DFT results

Calculations on an orthorhombic NbW(010) slab [Cmmm] (11.4 Å slab) with DFT (PBE) yield a density of electronic states g(E) within roughly 0.2 eV on either side of the Fermi level of 0.855 states/eV per atom.
With DFT (PBE), we obtain for an orthorhombic Au3Bi(001) slab [Pmmn] (12.3 Å slab) (remark: doubtful) a density of electronic states g(E) within roughly 0.2 eV on either side of the Fermi level of 0.369 states/eV per atom.
Calculations on the (111) surface of MgCd3 [Pm-3m] (7.7 Å film) with PBE+D3(BJ) yield a density of electronic states g(E) within roughly 0.2 eV on either side of the Fermi level of 0.503 states/eV per atom.
Calculations on a FeB-type titanium monosilicide(100) slab [Pnma] (6.5 Å slab) with optB86b-vdW (remark: doubtful) yield a density of electronic states g(E) within roughly 0.2 eV on either side of the Fermi level of 0.574 states/eV per atom.
Calculations on an isolated sheet of monoclinic PdTa2S4Se2 [Cm] (2 monolayers) with r2SCAN+rVV10 yield a density of electronic states g(E) within roughly 0.2 eV on either side of the Fermi level of 0.143 states/eV per atom.
Calculations on an isolated sheet of monoclinic AlVSe2Te2 [Pm] (1 monolayer) with PBE+D3(BJ) yield a density of electronic states g(E) within roughly 0.2 eV on either side of the Fermi level of 0.472 states/eV per atom and a maximum site-projected spin moment of 0.963 μ_B.
With vdW-DF-cx, we obtain for rhombohedral NbSSe [R3m] a density of electronic states g(E) within roughly 0.2 eV on either side of the Fermi level of 0.907 states/eV per atom and a Fermi velocity averaged over the Fermi surface of 2.273 10⁵ m/s.
With DFT (PBE), we obtain for an orthorhombic LaAu(010) slab [Cmcm] (17.0 Å slab) a density of electronic states g(E) within roughly 0.2 eV on either side of the Fermi level of 0.923 states/eV per atom.
With DFT (PBEsol), we obtain for an orthorhombic PdNiGe2(010) slab [Pmn2_1] (5.6 Å slab) a density of electronic states g(E) within roughly 0.2 eV on either side of the Fermi level of 0.656 states/eV per atom.
With DFT (PBEsol), we obtain for a tetragonal WNi(110) slab [P4/mmm] (7.5 Å slab) a density of electronic states g(E) within roughly 0.2 eV on either side of the Fermi level of 0.935 states/eV per atom.
Calculations on a monoclinic PdNi3(010) slab [P2_1/m] (7.2 Å slab) with DFT (PBEsol) yield a density of electronic states g(E) within roughly 0.2 eV on either side of the Fermi level of 1.725 states/eV per atom, a spin polarization ratio near the Fermi energy of -79.65 % and a maximum site-projected spin moment of 0.774 μ_B.
With r2SCAN meta-GGA, we obtain for a film with its surfaces parallel to the (110) planes of RuAl (ruthenium monoaluminide) (around 12 angstroms thick, outermost aluminum swapped out for zirconium) a density of electronic states g(E) within roughly 0.2 eV on either side of the Fermi level of 0.741 states/eV per atom.
With DFT (PBE), we obtain for K2NiF4-type Ba2RuO4 [I4/mmm] a density of electronic states g(E) within roughly 0.2 eV on either side of the Fermi level of 0.481 states/eV per atom, a spin polarization ratio near the Fermi energy of -9.16 % and a maximum site-projected spin moment of 0.850 μ_B.
With DFT-LDA, we obtain for an orthorhombic ZrTiSi2(100) slab [Pmn2_1] (5.5 Å slab) a density of electronic states g(E) within roughly 0.2 eV on either side of the Fermi level of 0.567 states/eV per atom.
With DFT (PBE), we obtain for a monoclinic Pt2Ni3(001) slab [C2/m] (4.2 Å slab) a density of electronic states g(E) within roughly 0.2 eV on either side of the Fermi level of 1.720 states/eV per atom, a spin polarization ratio near the Fermi energy of -71.47 % and a maximum site-projected spin moment of 0.944 μ_B.
Calculations on a film with its surfaces parallel to the (100) planes of TiAl3 (titanium trialuminide) (around 10 angstroms thick, outermost aluminum swapped out for silver) with RPBE yield a density of electronic states g(E) within roughly 0.2 eV on either side of the Fermi level of 0.736 states/eV per atom, a spin polarization ratio near the Fermi energy of 12.94 % and a maximum site-projected spin moment of 0.893 μ_B.
Calculations on the (111) surface of fluorite-type CoSi2 [Fm-3m] (18.4 Å film) with DFT (PBEsol) yield a density of electronic states g(E) within roughly 0.2 eV on either side of the Fermi level of 0.471 states/eV per atom.
Calculations on a tetragonal IrCoNiSi6(100) slab [I4mm] (5.7 Å slab) with DFT (PBEsol) yield a density of electronic states g(E) within roughly 0.2 eV on either side of the Fermi level of 0.387 states/eV per atom.
With DFT (PBE), we obtain for the (100) surface of ZrMoTe8 [P422] (13.1 Å film) a density of electronic states g(E) within roughly 0.2 eV on either side of the Fermi level of 0.651 states/eV per atom.
With DFT-LDA, we obtain for millerite (nickel monosulfide) a density of electronic states g(E) within roughly 0.2 eV on either side of the Fermi level of 0.451 states/eV per atom.
With r2SCAN meta-GGA, we obtain for a cubic Rb2OsBr6(111) slab [Fm-3m] (17.9 Å slab) a density of electronic states g(E) within roughly 0.2 eV on either side of the Fermi level of 0.514 states/eV per atom, a spin polarization ratio near the Fermi energy of -100 % and a maximum site-projected spin moment of 1.244 μ_B.
Calculations on an orthorhombic platinum monogermanide(100) slab (11.5 Å slab) with r2SCAN meta-GGA yield a density of electronic states g(E) within roughly 0.2 eV on either side of the Fermi level of 0.319 states/eV per atom.
Calculations on a film with its surfaces parallel to the (10-10) planes of TiMoN2 (around 7 angstroms thick, outermost nitrogen swapped out for arsenic) with DFT (PBEsol) yield a density of electronic states g(E) within roughly 0.2 eV on either side of the Fermi level of 0.651 states/eV per atom.
Calculations on PtSeTe [P-3m1] with PW91 yield a density of electronic states g(E) within roughly 0.2 eV on either side of the Fermi level of 0.393 states/eV per atom.